Mo monomer on Ru(0001) with a quarter of the first-layer atoms replaced by Sn
functional: DFT (PBEsol)
remark: the added element's arrangement is assumed
distance to the nearest Ru atom (at the easiest hop's saddle): 2.14 Å
height above the clean surface's outermost atom (at the easiest hop's saddle): 1.26 Å
Bader charge (at the easiest hop's saddle): 0.37 e
magnitude of its Hirshfeld spin moment (at the easiest hop's saddle): 0.00 μB